Simulation summary

Task: estimate the HSE06 result for Ba1 Cd1 Sr2 Te4 [P2/m, monoclinic] (remark: doubtful).
Answer: effective mass of electrons 0.16 m_e

Task: estimate the r2SCAN result for N1 Ta1 Ti1 [P4/nmm, tetragonal].
Answer: a 3.065 Å, unit-cell edge length c 8.077 Å, ρ 10.63 g/cc and average distance from each atom to its closest neighbor 2.218 Å